{"compound": "ZrHfO4", "space_group": "Cmmm, no. 65", "system": "Rh at the Zr position, atoms exchanged with reservoirs of the pure elements", "method": "HSE06 hybrid DFT", "remark": "an unsure finite-size correction; a hybrid suits this metal reservoir poorly; not checked against measurements", "defect formation energy ΔH_D,q (q = -5, E_F = E_V) [eV]": 29.32}
{"compound": "cubic TiSrO3", "space_group": "Pm-3m, no. 221", "system": "Ar interstitial, best-case growth conditions for incorporation, μ_Ar = 0 eV with the elemental standard state as zero", "method": "r²SCAN with HSE06 band edges", "remark": "a lower state may be missing; the guest may have taken a host atom's site; not checked against measurements", "defect formation energy ΔH_D,q (q = 0, E_F = E_V) [eV]": 7.07}
{"compound": "ferroelectric NbLiO3", "space_group": "R3c, no. 161", "system": "Bi at the Li position, under the most favourable growth conditions for the dopant, Δμ_Bi = 0 eV and Δμ_Li = -2.58 eV relative to the elemental phases", "method": "r²SCAN with HSE06 band edges", "remark": "an unsure finite-size correction; not checked against measurements", "defect formation energy ΔH_D,q (q = +4, E_F = E_V) [eV]": -9.08}
{"compound": "GaAlSb2", "space_group": "P-4m2", "system": "O on Sb's site, an ordered alloy, in the growth that favours it most, with chemical potentials relative to the elements of -5.57 eV for O and -0.41 eV for Sb", "method": "r²SCAN+rVV10 with HSE06 band edges", "remark": "an unsure finite-size correction; not checked against measurements", "defect formation energy ΔH_D,q (q = -3, E_F = E_V) [eV]": 6.76}
{"compound": "cubic CdTe", "system": "Ag interstitial, best-case growth conditions for incorporation, μ_Ag = 0 eV with the elemental standard state as zero", "method": "r²SCAN+rVV10 with HSE06 band edges + a hydrogenic model with r²SCAN's band mass", "remark": "a lower state may be missing; not checked against measurements", "defect formation energy ΔH_D,q (q = 0, E_F = E_V) [eV]": 1.47}
{"compound": "ordered inverse spinel SnZn2O4", "space_group": "P4_122, no. 91", "system": "F at the O position, 8d site bonded to 3 Zn and 1 Sn atoms, mean bond distance 2.04 Å, synthesis conditions minimizing the defect formation energy, μ_F = μ_F(element) + (-3.66 eV), μ_O = μ_O(element) + (-2.81 eV)", "method": "r²SCAN with HSE06 band edges + a hydrogenic model with r²SCAN's band mass", "remark": "not checked against measurements", "defect formation energy ΔH_D,q (q = 0, E_F = E_V) [eV]": 0.66}
{"compound": "C-type La2O3", "system": "W interstitial, atoms exchanged with reservoirs of the pure elements", "method": "HSE06 hybrid DFT", "remark": "a lower state may be missing; a hybrid suits this metal reservoir poorly; not checked against measurements", "defect formation energy ΔH_D,q (q = +1, E_F = E_V) [eV]": 1.97, "defect formation energy ΔH_D,q (q = 0, E_F = E_V) [eV]": 5.94}
{"compound": "tellurantimony (Sb2Te3)", "system": "Mn at the Sb position, under the most favourable growth conditions for the dopant, Δμ_Mn = -1.18 eV and Δμ_Sb = -0.21 eV relative to the elemental phases", "method": "r²SCAN+rVV10 with HSE06 band edges", "remark": "an unsure finite-size correction; not checked against measurements", "defect formation energy ΔH_D,q (q = -1, E_F = E_V) [eV]": 0.15, "defect formation energy at mid-gap [eV]": -0.07}
{"compound": "Ge4Se3S", "space_group": "P-1", "system": "Sn on Se's site, an ordered alloy, on the 2i site with 3 Ge neighbours at a mean 2.57 Å, in the growth that favours it most, with chemical potentials relative to the elements of -0.47 eV for Sn and -0.48 eV for Se", "method": "r²SCAN+rVV10 with HSE06 band edges", "remark": "not checked against measurements", "defect formation energy ΔH_D,q (q = +4, E_F = E_V) [eV]": 1.19, "defect formation energy ΔH_D,q (q = +3, E_F = E_V) [eV]": 1.47, "defect formation energy ΔH_D,q (q = +2, E_F = E_V) [eV]": 1.61, "defect formation energy ΔH_D,q (q = +1, E_F = E_V) [eV]": 2.05, "defect formation energy ΔH_D,q (q = 0, E_F = E_V) [eV]": 2.16, "defect formation energy at mid-gap [eV]": 2.16}
{"compound": "alpha-BeO", "system": "Ca at the Be position, under the most favourable growth conditions for the dopant, Δμ_Ca = -5.31 eV and Δμ_Be = -4.85 eV relative to the elemental phases", "method": "r²SCAN with HSE06 band edges", "remark": "not converged with the cell's size; not checked against measurements", "defect formation energy ΔH_D,q (q = 0, E_F = E_V) [eV]": 3.85, "defect formation energy ΔH_D,q (q = -1, E_F = E_V) [eV]": 13.19, "defect formation energy ΔH_D,q (q = -2, E_F = E_V) [eV]": 21.95, "defect formation energy at mid-gap [eV]": 3.85}
{"compound": "zircon-type HfSiO4", "system": "Ti interstitial, best-case growth conditions for incorporation, μ_Ti = -1.25 eV with the elemental standard state as zero", "method": "r²SCAN with HSE06 band edges", "remark": "a lower state may be missing; an unsure finite-size correction; not checked against measurements", "defect formation energy ΔH_D,q (q = +4, E_F = E_V) [eV]": -9.42, "defect formation energy ΔH_D,q (q = +3, E_F = E_V) [eV]": -7.17}
{"compound": "Si2CN4", "space_group": "Aea2, no. 41", "system": "Ag at the C position, atoms exchanged with reservoirs of the pure elements", "method": "HSE06 hybrid DFT", "remark": "not checked against measurements", "defect formation energy ΔH_D,q (q = -3, E_F = E_V) [eV]": 15.92}